Crystal; Symmetry; Method; Remark; Magnetic moment [μB/atom]
BaRhSn2Sb; I4mm; DFT (r2SCAN); -; 0.00
BaPb(BO3)2; R-3; DFT (r2SCAN); -; 0.00
KSrCeSbO6; R3; r²SCAN+rVV10; -; 0.00
Cs6MgC48; P6/mmm; DFT (r2SCAN); -; 0.00
CaLa2H4O2; Imm2; DFT (r2SCAN); -; 0.00
Y3Hg5; P-62m; r²SCAN+rVV10; -; 0.00
RbCoP; P4/nmm; r²SCAN+rVV10; the magnetic order is undecided; 0.11
RbLuF4; Pmma; DFT (r2SCAN); -; 0.00
B1 YN; -; DFT-PBEsol; -; 0.00
Nd2SbTe3; Pccm; r²SCAN+rVV10; 4f moments left out; 0.00
HfNBr; Pmmn; HSE06+D3; -; 0.00
YbCu; Cmcm; DFT (r2SCAN); -; 0.00
TlLuS2; R-3m; r²SCAN+rVV10; -; 0.00
Ir5CuZn2B2; P4/mbm; DFT (r2SCAN); -; 0.00
CaSc5Al4; P4/mmm; DFT (r2SCAN); -; 0.00
SrNiP2; Cmcm; r²SCAN+rVV10; -; 0.00
ThRhC2; Amm2; DFT (r2SCAN); -; 0.00
K2Na3TlO4; Pnnm; DFT (r2SCAN); -; 0.00
Zn(SeCN)2; I-4; r²SCAN+rVV10; -; 0.00
U3Os3Sb4; I-42d; DFT (r2SCAN); -; 0.25
In4Nb2O7; P-3m1; DFT (r2SCAN); -; 0.00
HgF; I4/mmm; rev-vdW-DF2; -; 0.00
Cu3VO4; Cm; DFT (r2SCAN); -; 0.00
LiAlCl4; I41/a; r²SCAN+rVV10; -; 0.00